We ran r2SCAN on Mo on Cu's site at the top of the slip by 1/6[11-2] on (111) in Cu [Fm-3m] (remark: not checked against measurements) and found that its ΔE_seg (site adjacent to the fault plane, nearest position, negative = segregation favored) is -0.004 eV, its E_seg at the most stable site near the fault, negative for binding is -0.007 eV and its change in fault energy per 1% of sites, estimated for a dilute random solid solution is 0.4 mJ/m².